{"formula": "CuMnScSe3", "sg": "P21/m", "xc": "r2SCAN meta-GGA", "nearest neighbours (Cu–Se) [Å]": 2.40, "nearest neighbours (Sc–Se) [Å]": 2.68, "nearest neighbours (Mn–Se) [Å]": 2.79}
{"formula": "BaSn2F6", "sg": "C2/c, No. 15", "case": "119Sn Mössbauer spectroscopy", "xc": "r2SCAN meta-GGA", "isomer shift against CaSnO3 or SnO2 (Sn) [mm/s]": 3.21, "quadrupole splitting (Sn) [mm/s]": 2.22, "field gradient Vzz (Sn) [×10²¹ V/m²]": -26.8, "field gradient's asymmetry (Sn)": 0.09}
{"formula": "YCu9Si2", "sg": "I41/amd, No. 141", "xc": "r2SCAN meta-GGA", "plasma frequency [eV]": 3.89, "rms Fermi velocity [×10⁵ m/s]": 3.73, "resistivity times mean free path [×10⁻¹⁶ Ω m²]": 13.7, "lowest plasma frequency [eV]": 3.80, "highest plasma frequency [eV]": 3.93, "resistivity times mean free path along best axis [×10⁻¹⁶ Ω m²]": 13.7}
{"formula": "MgRuIn4", "sg": "I4/mcm", "xc": "r2SCAN meta-GGA", "field gradient Vzz (Mg) [×10²¹ V/m²]": -2.70, "field gradient's asymmetry (Mg)": 0.00, "quadrupole coupling size (Mg) [MHz]": 13.0, "highest NQR line (Mg) [MHz]": 3.89, "field gradient Vzz (Ru) [×10²¹ V/m²]": 4.33, "field gradient's asymmetry (Ru)": 0.00}
{"formula": "Mg2ZnIn8", "sg": "P4/mmm", "xc": "r2SCAN meta-GGA", "shear modulus [GPa]": 7.2, "Young's modulus [GPa]": 20.4, "Poisson ratio": 0.42, "density [g/cm³]": 6.45, "hydrostatic bulk modulus [GPa]": 45.1, "universal anisotropy index": 1.9}
{"formula": "YScTa2Ge2", "sg": "P4mm, No. 99", "xc": "r2SCAN meta-GGA", "plasma frequency [eV]": 3.48, "rms Fermi velocity [×10⁵ m/s]": 5.08, "resistivity times mean free path [×10⁻¹⁶ Ω m²]": 22.4, "lowest plasma frequency [eV]": 2.11, "highest plasma frequency [eV]": 3.99, "resistivity times mean free path along best axis [×10⁻¹⁶ Ω m²]": 17.9}
{"formula": "SrCaAl", "sg": "Pnma, No. 62", "xc": "r2SCAN meta-GGA", "states at the Fermi level [per eV per atom]": 0.73}
{"formula": "C5H8NO4Tl", "sg": "P21, No. 4", "xc": "r2SCAN+rVV10", "mean Bader charge (Tl) [e]": 0.80, "mean Bader charge (C) [e]": 0.75, "mean Bader charge (O) [e]": -1.28, "mean Bader charge (N) [e]": -1.18, "mean Bader charge (H) [e]": 0.22}
{"formula": "Sc2Zr3Ni2", "sg": "C2/m", "xc": "r2SCAN meta-GGA", "shear modulus [GPa]": 34.5, "Young's modulus [GPa]": 92.2, "Poisson ratio": 0.34, "density [g/cm³]": 5.77, "hydrostatic bulk modulus [GPa]": 93.4, "universal anisotropy index": 0.29}
{"formula": "Ti6Co5", "sg": "Cmmm, No. 65", "xc": "r2SCAN meta-GGA", "nearest neighbours (Ti–Co) [Å]": 2.52}
{"formula": "K2InVCl6", "sg": "P-1, No. 2", "xc": "r2SCAN+U+rVV10", "mean Bader basin volume (K) [Å³]": 22.4, "mean Bader basin volume (In) [Å³]": 28.2, "mean Bader basin volume (V) [Å³]": 9.5, "mean Bader basin volume (Cl) [Å³]": 31.8}
{"formula": "TlPTeO5", "sg": "P-1, No. 2", "xc": "r2SCAN + spin-orbit coupling", "valence spin splitting [meV]": 0.00, "valence spin splitting coefficient α [eV Å]": 0.00, "conduction spin splitting [meV]": 0.00, "conduction spin splitting coefficient α [eV Å]": 0.00}
{"formula": "ordered InTe0.5Se0.5", "sg": "I41/amd, No. 141", "xc": "r2SCAN+rVV10", "states at Fermi level with spin-orbit coupling [per eV per atom]": 0.45}
{"formula": "RbNi4(PO4)3", "sg": "Pnnm", "xc": "r2SCAN+U", "electrons per atom (filled shells, O 2p)": 5.1, "band centre from the valence band top (filled shells, O 2p) [eV]": -3.56}
{"formula": "Ag5Au", "sg": "P-62m, No. 189", "xc": "r2SCAN meta-GGA", "mean Bader charge (Ag) [e]": 0.07, "mean Bader charge (Au) [e]": -0.37}
{"formula": "Fe3Ni3Pt2", "sg": "Pmmm, No. 47", "xc": "r2SCAN meta-GGA", "volume [Å³/atom]": 12.4}